Calculations on tetragonal sodium thiophosphate in P-42<sub>1</sub>c (ion: Na, by: vacancy, directions: 3) with r2SCAN (on a learned potential's structures, which DFT didn't relax again where its forces were small, with any size correction from that potential's own relaxations) yield a 3D Na vacancy migration barrier of 0.14 eV. With r2SCAN (on a learned potential's structures, which DFT didn't relax again where its forces were small, with any size correction from that potential's own relaxations), we obtain for cubic sodium thioantimonate (ion: Na, by: vacancy, directions: 3) a 3D Na vacancy migration barrier of 0.03 eV.